Computed values

r²SCAN predicts that Sc2Si4O11 (#15) has an electronic permittivity of 3.11, a lowest optical vibration at Γ of 84 cm⁻¹ and a highest vibration at Γ, with the longitudinal shift of 1207 cm⁻¹.

r²SCAN gives Y2HfGeTe6 (#12) an electronic permittivity of 11.79.

r²SCANh predicts that indium titanate (In2TiO5) (#62) has an electronic permittivity of 4.66, a lowest optical vibration at Γ of 72 cm⁻¹ and a highest vibration at Γ, with the longitudinal shift of 863 cm⁻¹.

r²SCANh predicts that cesium tetragermanate (Cs2Ge4O9) (#176) has an electronic permittivity of 3.10, a lowest optical vibration at Γ of 67 cm⁻¹ and a highest vibration at Γ, with the longitudinal shift of 972 cm⁻¹.

r²SCAN predicts that Cs3Nb2SbO6F6 (#13) has an electronic permittivity of 3.38, a lowest optical vibration at Γ of 39 cm⁻¹, a highest vibration at Γ, with the longitudinal shift of 917 cm⁻¹ and a mean frequency of the polar vibrations of 113 cm⁻¹.

r²SCAN predicts that In3S2 (#12) has an electronic permittivity of 9.23, a lowest optical vibration at Γ of 30 cm⁻¹ and a highest vibration at Γ, with the longitudinal shift of 282 cm⁻¹.

r²SCANh predicts that sodium auride (NaAu) (#225) has an electronic permittivity of 7.57, a lowest optical vibration at Γ of 149 cm⁻¹ and a highest vibration at Γ, with the longitudinal shift of 175 cm⁻¹.

r²SCANh gives Be2Si2AsP3 (C2) an electronic permittivity of 8.53, a lowest optical vibration at Γ of 171 cm⁻¹ and a highest vibration at Γ, with the longitudinal shift of 613 cm⁻¹.

r²SCAN gives Sr2Be2Al2O7 (R-3m) an electronic permittivity of 2.55.

HSE06, on the structure from r²SCAN+U predicts that MnVO3 (#9) has an electronic permittivity of 6.52.

r²SCAN gives silicon dioxide (SiO2) (#9) an electronic permittivity of 2.14, a lowest optical vibration at Γ of 45 cm⁻¹, a highest vibration at Γ, with the longitudinal shift of 1277 cm⁻¹ and a mean frequency of the polar vibrations of 540 cm⁻¹. When SiO2 (amorphous) is measured, the electronic permittivity is 2.13 (293 K, square of refractive index).

r²SCANh gives LaBiAl2O6 (#146) an electronic permittivity of 4.82, a lowest optical vibration at Γ of 75 cm⁻¹ and a highest vibration at Γ, with the longitudinal shift of 769 cm⁻¹.

HSE06 predicts that Ca2Mg2(CN2)N2 (P63/mmc) has an electronic permittivity of 4.10, a lowest optical vibration at Γ of 26 cm⁻¹ and a highest vibration at Γ, with the longitudinal shift of 2285 cm⁻¹.

r²SCAN predicts that ZrSi2O6 (#15) has an electronic permittivity of 2.99, a lowest optical vibration at Γ of 96 cm⁻¹ and a highest vibration at Γ, with the longitudinal shift of 1186 cm⁻¹.

HSEsol gives Ta2Mo2O11 (#2) an electronic permittivity of 4.59, a lowest optical vibration at Γ of 41 cm⁻¹, a highest vibration at Γ, with the longitudinal shift of 1094 cm⁻¹ and a mean frequency of the polar vibrations of 145 cm⁻¹.

B3LYP predicts that In3AlP4 (#215) has an electronic permittivity of 8.80, a lowest optical vibration at Γ of 76 cm⁻¹ and a highest vibration at Γ, with the longitudinal shift of 405 cm⁻¹.

r²SCANh predicts that Ca2SnC6O6N6 (R-3) has an electronic permittivity of 3.62, a lowest optical vibration at Γ of -69 cm⁻¹ and a highest vibration at Γ, with the longitudinal shift of 1616 cm⁻¹.

r²SCAN+U gives ZrWO5 (#85) an electronic permittivity of 4.56, a lowest optical vibration at Γ of 69 cm⁻¹, a highest vibration at Γ, with the longitudinal shift of 975 cm⁻¹, a lowest polar vibration of 163 cm⁻¹ and a static birefringence of 1.79.

PBE0 gives Cs2Er2WO4(AsO4)2 (P212121) an electronic permittivity of 2.76.

HSE06, on the structure from r²SCAN+rVV10 predicts that BeVF4 (#63) has an electronic permittivity of 2.13.

r²SCAN predicts that NaBi3S5 (C2/m) has an electronic permittivity of 10.01.

r²SCAN gives potassium magnesium phosphate (KMgPO4) (#4) an electronic permittivity of 2.29, a lowest optical vibration at Γ of 39 cm⁻¹, a highest vibration at Γ, with the longitudinal shift of 1148 cm⁻¹ and a mean frequency of the polar vibrations of 84 cm⁻¹.

r²SCAN predicts that NdSe2 (P21/c) has an electronic permittivity of 12.72.

r²SCAN gives MgSi2O5 (#2) an electronic permittivity of 2.29, a lowest optical vibration at Γ of 61 cm⁻¹ and a highest vibration at Γ, with the longitudinal shift of 1262 cm⁻¹.